Simulation summary

formula & system & theory & remark & result \\
\hline
adsorbed Al(N(CH3)2)F on CoAl(110) with mixed Al/Co termination & - & rev-vdW-DF2 & - & net QTAIM charge on the adsorbate 0.22 e; adsorption-induced work function shift Δφ for a surface area of 0.91 nm² per adsorbate -0.14 eV; highest unscaled harmonic adsorbate frequency ω_max 2978 1/cm \\
TiSi2O6 in the amorphous state & reaction Ti-O + H2O → Ti-OH + H-O of one molecule with one Ti-O bond, at the bond with the lowest TS energy found & r2SCAN on r2SCAN+rVV10 geometries & barely checked against measurements; a learned potential made the glass; probably about 0.2 eV too low, to judge by coupled cluster on molecules; the search is unsure in glasses with a metal & ETS − E(lowest state of the molecule beside the bond) 0.51 eV \\
reaction 3 Ir(EtCp)(cod)(g) + 5/3 Si3H8(g) → Ir3Si5(s) + 3 cyclo[C(CHCH3)CHCHCHCH](g) + 3 CHCCCH(g) + 6 C2H2(g) + 103/6 H2(g) & cod: 1,5-cyclooctadiene & ωB97M-V with measured sublimation enthalpies and rev-vdW-DF2's formation energy of the solid & this method missed its lab check & ΔrH(298 K) 24.75 eV \\
the aqueous equilibrium [CeO(H2O)6]²⁺ ⇌ [Ce(OH)3(H2O)4]⁺ + H⁺ & - & PBE0-D3(BJ)/SMD//B3LYP-D4 with no outer waters and a literature proton hydration energy & the same calculation in ωB97M-V/SMD missed its lab check; the method's mean absolute error on like measurements is 4.1 log units & pKa (25 °C) 7.6 \\
bare Ru(0001) surface & reaction Hf(MeCp)2Me(OMe) → C14H19HfO* + H* (by C-H scission; Hf(MeCp)2Me(OMe) = methoxo(methyl)bis(methylcyclopentadienyl)hafnium) at a full inhibitor layer of ethanol (bound by EtOH → C2H5O* + ½ H2; 5.7 per nm²), A = 1.57 nm² per cell & rev-vdW-DF2//r2SCAN+rVV10 & not checked against measurements; an unconfirmed saddle & transition-state level, with the zero of energy at the separated reactants 1.30 eV; activation energy Ea referenced to the adsorbed state 1.83 eV; transition-state energy difference between the inhibited and uninhibited surfaces (inhibited − uninhibited, each at its best site) 3.03 eV \\
SiH3Br(ads) on TaSi2(10-12) with Si termination & - & optB88-vdW//rev-vdW-DF2 & the same calculation in rev-vdW-DF2 missed its lab check & adsorption energy E_ads (negative = bound) -0.42 eV; formation energy relative to SiH4(g), HBr(g) and H2(g) -1.18 eV \\
cation-codoped polar orthorhombic ZrO2 containing Ba (3.12% of cation sites) and Nb (6.25% of cation sites) & unstressed, disorder represented by a single Zr29Nb2BaO64 quasirandom cell & r2SCAN+rVV10 & - & ⟨ε^S⟩, static relative permittivity 27.3; κ along the long axis a (static, fixed strain) 23.3; static dielectric constant along b at fixed strain 30.0; static k value along the polar c axis at fixed strain 28.6 \\
first intermediate in the aqueous cleavage of the Si-Ge bond of Si(GeH3)(OH)2-GeH3 (a cluster model of SiGe) by HF with H3O⁺ & 3 further explicit waters, etchant at 1 mol/L, its parts already together, associative path; at this point: adduct & ωB97M-V/SMD//B3LYP-D4 & - & Si-Ge Wiberg bond order (bond to the leaving group) 0.75; IAO atomic charge at the Si centre 1.30 e; intrinsic atomic orbital (IAO) charge of the departing germanium -0.02 e; Si–F Wiberg index for the newly created bond 0.42 \\